Computed values

1. reaction of surface-bound C6H6 with one oxygen adatom to yield an adsorbed CCHCHCHCHCH ring and adsorbed OH on the (111) face of molybdenum: rev-vdW-DF2 (remark: this method missed its lab check) activation energy relative to the separately adsorbed reactants 1.23 eV
2. step in which adsorbed C2H4 and adsorbed O react to give adsorbed CH2CH and adsorbed OH on Ru(0001): r2SCAN+rVV10//rev-vdW-DF2 (remark: the same calculation in rev-vdW-DF2 missed its lab check) activation energy relative to the separately adsorbed reactants 1.53 eV